First-principles data

According to r²SCAN, Al4C2SeS (I-4, No. 82) has a bulk modulus B of 115 GPa.
According to HSE06, Ag2MgSiSe4 (I-42m) has a calculated lowest direct bandgap of 1.85 eV, a ρ of 4.78 g/cc and a signed distance to the hull of all other phases (positive above) of 21 meV atom⁻¹.
According to r²SCAN, Hf4ZrN5 (I4/m) has a rigidity modulus of 162 GPa and a Young modulus of 407 GPa.
At the r2SCAN+rVV10 level, TcHg8As7P8 (P1, No. 1) shows a net spin moment of 0.00 μB/atom.
According to HSE06, ZnAlON (P3m1, No. 156) has a calculated band gap of 3.80 eV.
At the r²SCAN level, Ti4TaIr (C2/m) shows a volume per atom of 16.3 A^3/atom.
According to r²SCAN, the Fe3GaAl(10-11) surface (R-3m, No. 166) has a work function φ of 4.35 eV.
According to r2SCAN, against HSE06's band edges, the chlorine interstitial (Cl_i) in CdBe2Se3 (Fdd2, No. 43) has an E_A − E_V of 1.60 eV and a distance of the deepest charge transition level from the closer band edge of 1.60 eV.
At the r2SCAN+rVV10 level, La16MgCu15Sb32 (I-42m, No. 121) shows a net spin moment of 0.00 μB/atom.
At the r²SCAN level, Al6C3N2 (R-3m, No. 166) shows a rigidity modulus of 120 GPa and a Young modulus of 294 GPa.
According to r²SCAN, Bi2Sn3Se6 (R-3m, No. 166) has a formation energy per atom of -0.42 eV per atom.
At the r²SCAN level, KNa2GdBr6 (R3, No. 146) shows a rigidity modulus of 7 GPa and a Young modulus of 18 GPa.
At the r²SCAN level, Y4HfN5 (I4, No. 79) shows a rigidity modulus of 138 GPa and a Young modulus of 331 GPa.
At the r2SCAN+rVV10 level, NaInO2 (R-3m) shows a ρ of 5.78 g/cc, a signed distance to the hull of all other phases (positive above) of -183 meV atom⁻¹ and an energy of cohesion of 4.29 eV per atom.
According to r²SCAN, β-mercuric chromate has a ρ of 5.84 g/cc, a signed distance to the hull of all other phases (positive above) of -19 meV atom⁻¹ and an energy of cohesion of 3.85 eV per atom. In the lab, HgCrO4 (monoclinic) shows a density of 6.06 g/cm³ (298 K).
At the DD-r2SCANH with spin-orbit coupling level, Ag2CdSiTe3Se (Cm) shows a calculated band gap of 1.13 eV.
According to r²SCAN, the TiCo5(151) surface (Cmmm, No. 65) has a work function φ of 4.43 eV.
According to r²SCAN, the Co3GaN(100) surface (Pm-3m, No. 221) has a r²SCAN adsorption energy of H of -0.34 eV, a r²SCAN adsorption energy of S of -1.931 eV and a r2SCAN-calculated ΔΔE_ads(H − S) of 1.60 eV.
At the r²SCAN level, PmMn2O6 (P-31m, No. 162) (remark: 4f moments left out) shows a net spin moment of 0.56 μB/atom.
At the HSEsol level, Ca4Zr3V8TcO32 (Fmm2, No. 42) (remark: the magnetic order is undecided) shows a maximum local moment m_max of 1.73 μ_B and a μ_0M of 0.06 T.
At the r²SCAN level, AgZnGaS3 (C2221, No. 20) shows a volume per atom of 20.8 A^3/atom.
According to r2SCAN+DMFT at 600 K with a fixed double counting, paramagnetic, monoclinic Cr3Te4 (double counting: fixed, kelvin: 600) has a paramagnetic DMFT band gap of 0.0 eV, a largest long-time local moment (z component, paramagnetic DMFT) of 3.77 μ_B and a largest equal-time local moment along one axis in DMFT of 3.94 μ_B.
At the r²SCAN level, the (001) surface of CrHf15O32 (Cm) shows an E_surf of 1.22 J/m^2.
At the r2SCANh level, Hg2CdSe3 (Cc, No. 9) shows a formation energy per atom of -0.46 eV per atom.